DFT results

CH₃CH₂CH₂CH/Rh(100); rev-vdW-DF2; net Bader charge on the adsorbate -0.25 e; work function change on adsorption (one adsorbate per 1.16 nm²) -0.54 eV; highest harmonic wavenumber of the adsorbate 3011 cm-1